First-principles data

Calculations on the S–C complex (S(C)–C(i)) in 4H-SiC (4H polytype, charge +1, spin 1/2, on the hexagonal site of C, about C1 symmetry, nucleus: S with 4 Si at 2.14 to 2.20 Å, part of the defect, 2.68 Å from the atom with the most spin) with DFT-HSE06 (remark: the isotropic part lacks core polarization) yield a ³³S HFC tensor principal component (smallest in magnitude) of 21.5 MHz, an intermediate-magnitude principal value of the ³³S hyperfine tensor of 21.5 MHz and a largest-magnitude principal value of the ³³S hyperfine tensor of 26.7 MHz.